Computed values

1. gas-phase reaction Al(N(CH3)2)(C2H5)2 → AlH(C2H5)2 + CH3NCH2: transition-state theory on CCSD(T)//PBE0-D3(BJ) with Lindemann falloff (remark: the same calculation in ωB97M-V missed its lab check on main-group rates; the saddle lies below the separated products) log10 of the first-order rate constant in s⁻¹ at 300 °C under 100 Pa of N₂ -2.1
2. MeSO3H adsorbed on bare monoclinic WO3(001), undissociated, 0.92 molecules/nm²: r2SCAN+rVV10 energy cost of deforming the surface to its adsorbed geometry 0.30 eV, adsorbate strain energy (distortion/interaction analysis) 0.21 eV, interaction energy of the strained adsorbate and surface in the distortion/interaction analysis -1.98 eV, dispersion component of the adsorption energy from the nonlocal correlation functional -0.38 eV
3. monoclinic O₂Zr, hydrogen interstitial next to the fluorine interstitial, lowest-energy configuration for each charge state: r2SCAN meta-GGA (remark: not checked against measurements) lowest eigenvalue of the elastic dipole tensor in charge state 0 (positive for lattice expansion) 0.2 eV, median of the three elastic dipole tensor eigenvalues for the defect with charge 0 (positive when the crystal tends to expand) 7.0 eV, P1 in the 0 charge state (elastic dipole principal values ordered P1 ≥ P2 ≥ P3, positive for dilatation of the crystal) 9.4 eV
4. I41/amd TiO₂ (anatase) as a freestanding (001) slab 5 cation layers thick, zero adsorbate coverage: one-shot HSE06 on r2SCAN+rVV10 orbitals and geometries (remark: not checked against measurements; these methods wrongly put other TiO2 phases below rutile) energy relative to bulk rutile (P42/mnm) 295.0 meV per cation, E_rel of the parent bulk (ref. bulk rutile, P42/mnm) -90.5 meV per cation
5. N₂H₄ on Mo(110) precovered with 1.1 ethylbenzene molecules per nm², 1.75 nm² cell, PhEt: ethylbenzene: rev-vdW-DF2 q_ads (Bader) 0.00 e, adsorption-induced work function shift Δφ -0.48 eV, highest adsorbate normal-mode frequency (harmonic approximation) 3326 1/cm
6. AlPt (space group P2₁3), isolated [110] wire in vacuum, 1.2 nm in diameter,, 54-atom Al₂₇Pt₂₇ repeat unit: RPBE on rescaled r2SCAN geometries (remark: not checked against measurements) energy per atom relative to the bulk crystal at 0 K 0.510 eV per atom, excess energy normalized by the nominal surface area at 0 K 1.65 J/m²
7. elementary step CH₃NCCH₂* + * → CH₃NCCH* + H* on RuAl(100) with Al termination: RPBE//rev-vdW-DF2 activation energy (Ea) relative to the adsorbed reactant state 1.66 eV, transition-state energy referenced to the vapour-phase reactant 0.05 eV
8. amorphous InGaZnO4 of low density (5.24 g/cm³), Ga atom (bonded to 4 O; 3.96 Å from the defect) at interstitial H (charge -1; as H on metal; nearest metals In at 1.7 Å, Ga at 2.7 Å, Zn at 3.0 Å, Zn at 3.3 Å and Ga at 3.5 Å): r2SCAN meta-GGA (remark: such values missed their lab check; a learned potential made the glass; usually not the lowest form at this charge) ⁷¹Ga C_Q 17.1 MHz, electric-field-gradient (EFG) asymmetry η 0.27